Simulation summary

Calculations on Cu4Zn2HfTiSe8 [C2] with revTPSS (remark: doubtful: it includes the strain energy of another functional's geometry) yield an enthalpy of mixing ΔH_mix from the I-4 end members Cu2ZnHfSe4 and Cu2ZnTiSe4 of 0.216 meV per atom.